Task: estimate the DFT-r2SCAN result for Ar(i) migration in TiSi2 (titanium disilicide) (Fddd) (at rest Ar takes a site of Si and pushes that atom out, with a the shortest axis and c the longest, at the highest saddle for diffusion within the (010) plane, Ar next to 4 Ti and 6 Si, host Si displaced off the lattice sites).
Answer: nearest Ar–Ti separation 2.46 Å, nearest Ar–Si separation 2.63 Å and off-center displacement of Ar from the vacancy at the nearest ideal Si site 0.64 Å